First-principles data

interstitial O in amorphous InGaZnO4 of low density (4.75 g/cm³), at a site where it rests at charge 0 as a peroxide ion, with O bonded to Zn at 2.01 Å, In at 2.25 Å, and O bonded to Ga at 1.90 Å, In at 2.27 Å, Fermi level at the conduction band minimum, against ½O2; HSE06 (relaxed in HSE06) (remark: a learned potential made the glass; not checked against measurements, and a related check on crystals missed; one site in one model; includes a lasting rearrangement of the glass; a lower form of another sort isn't counted); energy of formation for charge state -1: 0.06 eV
α-quartz SiO<sub>2</sub>(0001) with a silanol number of 9.7 OH/nm² (all geminal), etch step (*O)2SiF2 + H2S(g) → (*O)SiF2(SH) + *OH (H2S breaking the Si-O back bond), 1.44 nm² cell; HSE06-D3(BJ)//r²SCAN+rVV10 with a ωB97M-V cluster correction (remark: not checked against measurements); adsorption energy of the pre-reaction complex (negative if exothermic): -0.51 eV; product energy minus the sum of the isolated reactant energies: 0.43 eV